{"formula": "Al1 Ge2 Pt7", "sg": "I4/mmm, #139", "xc": "DFT-r2SCAN", "cell length a [Å]": 3.981, "unit cell dimension c [Å]": 20.03, "crystal density [g/cc]": 16.09, "mean NN distance [Å]": 2.567}
{"formula": "Mo1 O4 Sr1", "sg": "I4_1/amd, #141", "xc": "optB88-vdW", "CBM effective mass [m_e]": 1.26}
{"formula": "ordered Ba0.5Sr0.5CuSF", "sg": "P4mm, #99", "xc": "DFT-HSE06", "calculated band gap Eg [eV]": 2.88}
{"formula": "Al2 S3", "sg": "Imm2, #44", "xc": "AM05", "CBM effective mass [m_e]": 0.39}
{"formula": "AuAg6", "sg": "R-3m", "case": "at 7.5 GPa", "xc": "PET-OMat-S (machine-learned potential)", "volume per atom [Å³ per atom]": 16.8}
{"formula": "As1 Cu1 Nb6 P1", "sg": "P-6, #174", "case": "(0001) plane strained biaxially by +1.2%", "xc": "DFT-HSE06", "calculated band gap Eg [eV]": 0.00}
{"formula": "Pt4 Se8 Ta1 Te2", "sg": "P3m1, #156", "xc": "rVV10", "elastic stiffness constant C33 [GPa]": 38.22, "elastic stiffness constant C44 [GPa]": 19.85, "Poisson's ratio (Voigt–Reuss–Hill average)": 0.270}
{"formula": "PbZn2SeTe2", "sg": "P3m1", "xc": "DFT-r2SCAN", "CBM effective mass [m_e]": 0.45}
{"formula": "ordered Mo0.5W0.5Pt2Si3", "sg": "Pm, #6", "xc": "DFT-HSE06", "calculated band gap Eg [eV]": 0.00}
{"formula": "Pb4Fe3O8Cl", "sg": "P4/mmm", "case": "at 3 GPa", "xc": "SCAN", "net spin moment [Bohr magnetons per atom]": 0.92}
{"formula": "NaSrHgBi", "sg": "F-43m", "xc": "DFT-r2SCAN", "volume per atom [Å³ per atom]": 30.7}
{"formula": "Cd1 Eu2 In6", "sg": "P-3m1, #164", "xc": "DFT-PBEsol", "volume per atom [Å³ per atom]": 25.7}
{"formula": "Mn1 Ni6 Ta1", "sg": "P4/mmm, #123", "xc": "TM", "density of states N(E) averaged over approximately EF ± 0.2 eV [states/eV per atom]": 0.468, "spin polarization P close to the Fermi level [%]": 5.44, "maximum local spin moment [μB]": 3.513}
{"formula": "Ba1 O6 Ru1 Ti1", "sg": "P312, #149", "xc": "SevenNet-0 (machine-learned potential)", "volume per atom [Å³ per atom]": 15.2}
{"formula": "Ru2 Y1 Zn3", "sg": "P6/mmm, #191", "xc": "r²SCAN+rVV10", "formation enthalpy [eV per atom]": -0.23}
{"formula": "C3H6N8", "sg": "P-1", "case": "at 3 GPa", "xc": "r²SCAN+D3(BJ)-ATM", "CBM effective mass [m_e]": 4.43}